Q: What does PET-OMat-S (machine-learned potential) give for PtInAl (F-43m, #216) (under biaxial strain of +1.2% in the (001) plane)?
A: The mean atomic volume is 20.3 Å³/atom.

Task: estimate the rSCAN result for an isolated sheet of BiSbSe2Te (biaxial strain ε∥ = +0.75%).
Answer: calculated minimum vertical band gap 1.316 eV

Task: estimate the PBEsol result for Ge5Si6 (C2/c, #15) (external pressure of 6 GPa).
Answer: mean atomic volume 16.5 Å³/atom

Task: estimate the PET-OMAD-S (machine-learned potential) result for GaAlBi2 (P3m1).
Answer: mean atomic volume 31.8 Å³/atom

Q: What does r2SCAN give for Zr4SSe7 (C2, #5)?
A: The volumetric mass density is 3.897 g/cc, the avg. NN distance rNN is 2.506 Å, the lattice parameter along the a axis is 12.63 Å, the unit-cell edge length b is 6.044 Å, the cell length c is 12.05 Å and the angle between the a and c axes of the conventional cell is 118.4 deg.

Q: What does PBE+D3 give for InGa3Al2N6 (P-4m2, #115)?
A: The conduction-band effective mass is 0.19 m0.

Task: estimate the PET-OMAD-S+D3(BJ) (machine-learned potential) result for ZnSe (P6_3/mmc, #194).
Answer: energy difference ΔE with respect to the zincblende phase 211.8 meV per atom

Task: estimate the WC result for L12 Fe3Pd (Pm-3m, #221).
Answer: magnetization M 2.12 Bohr magnetons per atom